DFT results

formula & system & functional & remark & resistance–area product (RA) [fΩ m²] & average probability of electron reflection [%] & area-normalized Landauer conductance [×10¹⁵ S/m²] \\
\hline
the bcc Mo(110) / about 10 Å of melt-quenched MoO2 / bcc Mo(110) junction & the lowest in energy of 3 small samples, listed from the bottom up, close-packed rows parallel & PBEsol + Landauer transport & the same calculation in r2SCAN missed its lab check on sharp joins of pure metals; a learned potential made the glass; the film has reacted with the leads; its magnetic state is unsure & 7.55 & 90.0 & 0.1193 \\